ordered Sn0.5Ge0.25Si0.25 (space group P3m1), biaxially strained by +0.75% in the (11-20) plane
functional: LDA
calculated band gap E_g: 0.0 eV